rev-vdW-DF2 predicts that rhombohedral GePb10C3 [R3m] has a mass density of 9.404 g/cm^3, an average nearest-neighbor distance ⟨d_NN⟩ of 2.673 Å, a unit-cell edge length a of 3.686 Å, a c of 98.16 Å and a mean first-shell distance at the Pb site of 3.163 Å. SevenNet-0 (machine-learned potential) gives monoclinic Hf2CoSi2 [C2/m] (+3% biaxial strain in the (001) plane) an E_strain of 19.39 meV per atom and a half-trace of the in-plane stress tensor (compression negative) of 6.340 GPa.